- hexagonal La2O3 (P-3m1), interstitial H next to interstitial O, charge -1, at a 6-fold site of O, C2h symmetry: RPBE at r2SCAN's lattice (remark: the structure may be metastable in r2SCAN) average distance between the defect H and its 2 neighbouring O atoms in a supercell of 70 lattice sites sampled at a single k-point 1.167 Å, H···O distance from the defect's H to the nearest acceptor it faces (70-site supercell, single k-point) 1.168 Å, minimum O-H bond distance at the defect in the 70-site cell with one k-point 1.166 Å